First-principles data

Crystal & Case & Theory & Remark & ΔETS (vs. separated reactants) [eV] & Energy barrier with respect to the adsorbed state [eV] & Energy of the adsorbed products relative to the separated reactants [eV] & Reaction energy including product desorption, relative to the separated reactants [eV] \\
\hline
methylated amorphous SiO2 with 2.8 Si-CH3/nm² and 1.4 OH/nm² (model of SiOCH) & reaction O-[C3H9Si]* + Co(iPr-amd)2 → O-Co(iPr-amd)* + [C3H9Si]iPr-amd (Co(iPr-amd)2 = bis(N,N'-diisopropylacetamidinato)cobalt) at a full inhibitor layer of (dimethylamino)trimethylsilane (bound by SiMe3(NMe2) + H* → SiC3H9* + C2H7N; 0.7 per nm²), A = 1.45 nm² per cell & rev-vdW-DF2//r2SCAN+rVV10 & not checked against measurements; one patch of a glass that a learned potential made; the slab may have a lower form & 1.67 & 2.41 & 0.69 & 1.15 \\